Simulation summary

* B-tantala in C2/c, #15: PBEsol+U theoretical largest spacing between adjacent energy levels near the Fermi level 3.042 eV, theoretical energy gap between occupied and unoccupied states 3.042 eV; vs lab value: Ta2O5 (phase not stated): band gap 4.0 eV